DFT results

- RhCo [C2/m]: MACE-MPA-0 (machine-learned potential) polycrystalline shear modulus in the Voigt-Reuss-Hill approximation 111.5 GPa, VRH Young's modulus 286.0 GPa, polycrystalline Poisson's ratio ν (Hill average) 0.283, longitudinal wave velocity of the polycrystalline aggregate 5.941 km/s, shear sound speed (polycrystalline) 3.268 km/s, θD^el 462.7 K
- rutile GeO2, Te replacing O (TeO), 1 in 32: r²SCAN energy of substitution 10.3 eV
- ordered ZnS0.1Te0.9 [P1, #1], neutral missing Te atom (VTe) (site 5 of 9), 40-atom cell: GGA-PBEsol calculated largest spacing between adjacent energy levels near the Fermi level 0.738 eV, calculated highest occupied to lowest unoccupied eigenvalue gap 0.738 eV
- Ca3PdIn3Sn2 intermetallic [P-62m, #189], (10-10) surface plane, 19.6 Å film: rev-vdW-DF2 (remark: doubtful: it includes the strain energy of another functional's geometry) surface energy σ 0.8 J/m²